Q: What does HSE06 give for Ba2NaO6Ru (110) (space group #225) (5.8 Å thick layer)?
A: The theoretical band gap is 1.36 eV.